{"formula": "CrZn₂CsI₈", "sg": "No. 148", "xc": "r2SCAN+U+rVV10", "size of the Zn NMR quadrupolar coupling CQ [MHz]": 8.44, "highest nuclear quadrupole resonance frequency of zinc [MHz]": 2.53, "EFG Vzz (Cr) [×10²¹ V/m²]": -0.155, "quadrupole asymmetry parameter for chromium": 0.00, "size of the Cr NMR quadrupolar coupling CQ [MHz]": 0.560, "highest nuclear quadrupole resonance frequency of chromium [MHz]": 0.280}
{"formula": "MnMo₂Ti₈", "sg": "No. 12", "xc": "DFT (r2SCAN)", "size of the Mn NMR quadrupolar coupling CQ [MHz]": 3.70, "highest nuclear quadrupole resonance frequency of manganese [MHz]": 1.04}
{"formula": "Ga₂TaHf₃", "sg": "No. 42", "xc": "DFT (r2SCAN)", "size of the Ga NMR quadrupolar coupling CQ [MHz]": 29.0, "highest nuclear quadrupole resonance frequency of gallium [MHz]": 14.5}
{"formula": "MgCoSn₂V₃P₆O₂₄", "sg": "No. 1", "xc": "r2SCAN+U", "size of the Co NMR quadrupolar coupling CQ [MHz]": 91.5, "highest nuclear quadrupole resonance frequency of cobalt [MHz]": 19.3}
{"formula": "CoZn₂Cl₆", "sg": "No. 15", "xc": "r2SCAN+U+rVV10", "size of the Co NMR quadrupolar coupling CQ [MHz]": 36.2, "highest nuclear quadrupole resonance frequency of cobalt [MHz]": 7.69}
{"formula": "Sn₃GaAu₄Sr₂", "sg": "No. 115", "xc": "DFT (r2SCAN)", "size of the Ga NMR quadrupolar coupling CQ [MHz]": 14.6, "highest nuclear quadrupole resonance frequency of gallium [MHz]": 7.29}
{"formula": "KNaNp2Br8", "sg": "P-1", "xc": "r2SCAN+U", "size of the Na NMR quadrupolar coupling CQ [MHz]": 2.00, "highest nuclear quadrupole resonance frequency of sodium [MHz]": 1.01}
{"formula": "V₂RhAg₂Se₆", "sg": "No. 2", "xc": "DFT (r2SCAN)", "size of the V NMR quadrupolar coupling CQ [MHz]": 4.40, "highest nuclear quadrupole resonance frequency of vanadium [MHz]": 0.936}
{"formula": "Ba2RuRhGa6", "sg": "Immm", "xc": "DFT (r2SCAN)", "size of the Ru NMR quadrupolar coupling CQ [MHz]": 53.1, "highest nuclear quadrupole resonance frequency of ruthenium [MHz]": 14.6, "EFG Vzz (Rh) [×10²¹ V/m²]": -4.26, "quadrupole asymmetry parameter for rhodium": 0.27}
{"formula": "Ga₂InSr₄", "sg": "No. 166", "xc": "DFT (r2SCAN)", "size of the Ga NMR quadrupolar coupling CQ [MHz]": 3.17, "highest nuclear quadrupole resonance frequency of gallium [MHz]": 1.58}
{"formula": "CoCa₂TeO₆", "sg": "No. 14", "xc": "r2SCAN+U", "size of the Co NMR quadrupolar coupling CQ [MHz]": 95.4, "highest nuclear quadrupole resonance frequency of cobalt [MHz]": 20.4, "EFG Vzz (Te) [×10²¹ V/m²]": -1.28, "quadrupole asymmetry parameter for tellurium": 0.53}
{"formula": "CaMgZn", "sg": "Cmcm", "xc": "DFT (r2SCAN)", "size of the Mg NMR quadrupolar coupling CQ [MHz]": 5.70, "highest nuclear quadrupole resonance frequency of magnesium [MHz]": 1.71, "EFG Vzz (Zn) [×10²¹ V/m²]": -2.67, "quadrupole asymmetry parameter for zinc": 0.17, "size of the Zn NMR quadrupolar coupling CQ [MHz]": 7.87, "highest nuclear quadrupole resonance frequency of zinc [MHz]": 2.35}
{"formula": "Ga₂CuTi₃", "sg": "No. 123", "xc": "DFT (r2SCAN)", "size of the Ga NMR quadrupolar coupling CQ [MHz]": 36.2, "highest nuclear quadrupole resonance frequency of gallium [MHz]": 18.1}
{"formula": "Ga₂InAg₄", "sg": "No. 65", "xc": "DFT (r2SCAN)", "size of the Ga NMR quadrupolar coupling CQ [MHz]": 31.0, "highest nuclear quadrupole resonance frequency of gallium [MHz]": 16.0}
{"formula": "UIBrF", "sg": "R3m", "xc": "r2SCAN+rVV10", "size of the Br NMR quadrupolar coupling CQ [MHz]": 16.9, "highest nuclear quadrupole resonance frequency of bromine [MHz]": 8.51, "EFG Vzz (F) [×10²¹ V/m²]": -5.23, "quadrupole asymmetry parameter for fluorine": 0.02}
{"formula": "C₄H₆BF₄LiO₂", "sg": "No. 19", "xc": "r2SCAN+rVV10", "size of the B NMR quadrupolar coupling CQ [MHz]": 0.425, "highest nuclear quadrupole resonance frequency of boron [MHz]": 0.213}